Calculations on B at the Σ3 (111)[1-10] symmetric tilt grain boundary in fcc Ir (most stable interstitial site, one solute atom per 0.77 nm²) with r2SCAN (remark: this method missed its lab check) yield an E_seg relative to an interstitial site in bulk Ir (negative if bound) of 0.02 eV.